Calculated properties

- free-standing Hf<sub>0.5</sub>Zr<sub>0.5</sub>O<sub>2</sub> slab (parent phase: polar orthorhombic Pca21, orientation: (010), cation layers: 4), polar axis c, Hf and Zr in alternate planes, with 2 H2O taken up on each face per 27 Å² cell: one-shot HSE06 on r2SCAN+rVV10 orbitals and geometries (remark: this method missed its lab check; sensitive to the arrangement of H; the k-mesh can miss a band edge) IP (bulk VBM, average of both sides) 7.75 eV
- a free-standing (101) film of 5 cation layers cut from tetragonal (P42/nmc) HfO2, indexed on a 3.6 × 3.6 × 5.2 Å cell, with 5 H2O taken up on each face per 45 Å² cell: one-shot HSE06 on r2SCAN+rVV10 orbitals and geometries (remark: not checked against measurements; it may have no barrier to the lower form; some molecules are loosely bound and turn easily; sensitive to the arrangement of H; only metastable; the k-mesh can miss a band edge) ionization energy averaged over both surfaces 7.41 eV, average electron affinity (EA) of the top and bottom surfaces 1.29 eV, theoretical bandgap energy (counting any surface states) 6.11 eV
- free-standing (101) slab of tetragonal (P42/nmc) HfO<sub>2</sub> with 6 cation layers, indexed on a 3.6 × 3.6 × 5.2 Å cell, bare, doped with 2 Sc for Hf and 1 O vacancy per 45 Å² cell, dopants in the middle layers: one-shot HSE06 on r2SCAN+rVV10 orbitals and geometries (remark: not checked against measurements; includes the doped film's leaving its phase; the k-mesh can miss a band edge) ionisation potential referenced to the higher of the two faces' vacuum levels 7.47 eV, IE (lower-E<sub>vac</sub> face) 7.25 eV, electron affinity of the surface with the higher vacuum level 1.96 eV, χ (surface with lower E<sub>vac</sub>) 1.74 eV, theoretical bandgap energy (counting any surface states) 5.51 eV
- free-standing (0001) film of 5 cation layers cut from layered hexagonal (P63/mmc) GaN, indexed on a 3.3 × 3.3 × 4.7 Å cell, bare: r2SCAN+rVV10 (remark: not checked against measurements; the k-mesh can miss a band edge) ionization energy averaged over both surfaces 5.36 eV, average electron affinity (EA) of the top and bottom surfaces 3.26 eV, theoretical bandgap energy (counting any surface states) 2.09 eV
- freestanding (001)-oriented rutile GeO<sub>2</sub> (P42/mnm) film 6 cation layers thick, bare: HSE06 on r2SCAN+rVV10 geometries (remark: this method missed its lab check; the k-mesh can miss a band edge) IP (bulk VBM, average of both sides) 8.17 eV
- (10-10)-cut slab of B4 (wurtzite, P63mc) ZnO with 6 cationic layers and vacuum on both sides, 2×1 cell, with 1 NH3 taken up on each face per 34 Å² cell: r2SCAN+rVV10 (remark: not checked against measurements; sensitive to the arrangement of H; the k-mesh can miss a band edge) ionisation potential referenced to the higher of the two faces' vacuum levels 3.94 eV, IE (lower-E<sub>vac</sub> face) 3.91 eV, electron affinity of the surface with the higher vacuum level 2.63 eV, χ (surface with lower E<sub>vac</sub>) 2.60 eV, theoretical bandgap energy (counting any surface states) 1.31 eV
- free-standing ZrO<sub>2</sub> slab (parent phase: polar orthorhombic Pca21, orientation: (001), cation layers: 6), polar axis c, 1×2 cell, with 2 × (OH⁻ added on the positive face and H⁺ added on the negative face), doped with 2 N for O and 1 O vacancy per 53 Å² cell, dopants in the middle layers: one-shot HSE06 on r2SCAN+rVV10 orbitals and geometries (remark: not checked against measurements; the doped film is only metastable; sensitive to the arrangement of H; the k-mesh can miss a band edge) ionization potential of the positively poled surface 6.14 eV, ionization energy of the negative polar surface 5.05 eV, electron affinity of the positive polar surface 2.55 eV, E<sub>ea</sub> (negatively polarised face) 1.46 eV, theoretical bandgap energy (counting any surface states) 3.59 eV
- substrate-free alpha-Al<sub>2</sub>O<sub>3</sub> film (R-3c corundum) with (10-10) orientation and 8 layers of cations, indexed on a 4.8 × 4.8 × 13.0 Å cell, bare: one-shot HSE06 on r2SCAN+rVV10 orbitals and geometries (remark: this method missed its lab check; the k-mesh can miss a band edge) IP (bulk VBM, average of both sides) 8.75 eV